We ran r²SCAN on Sb_As at the Ga core of the perfect 60° dislocation in GaAs in F-43m, cubic (Burgers vector 1/2⟨110⟩, line along ⟨110⟩, glide plane (111), core structure: glide set, with a 5/7 ring and a single period, one defect per 16.0 Å of line) and found that its nearest-neighbor distance of Sb in bulk, q = 0 is 2.59 Å, its Löwdin atomic charge on Sb in the bulk (q = 0) is 0.22 e and its bulk defect relaxation volume (q = 0) is 11.3 Å³.